First-principles data

Within optB88-vdW//rev-vdW-DF2, the reaction Ru(cymene)* + O* → Ru(cyclo[C(CH(CH2)(CH3))CHCHC(CH3)CHCH])* + OH* on Ru(10-15) (cymene: p-cymene) (remark: the same calculation in rev-vdW-DF2 missed its lab check) is found to have a reaction barrier referenced to the separately adsorbed reactants of 1.58 eV.
Within RPBE//rev-vdW-DF2, the reaction MoO(OH)I2* + H* → MoOI2* + H2O* on Mo(321) (remark: a bond is so stretched that an adsorbate may be little more than its pieces; the path may rise further; the barrier may be far too high, as the path may not begin at the reactant's lowest pose; only an estimate, as no saddle converged) is found to have a reaction barrier referenced to the separately adsorbed reactants of 2.11 eV.